Simulation summary

HSEsol run on KNaNb2O6 (space group Pm) finished: calculated bandgap = 3.33 eV
r2SCAN run on Ca2Cu3 (space group Cmcm) finished: shear modulus = 22 GPa, modulus of elasticity = 57 GPa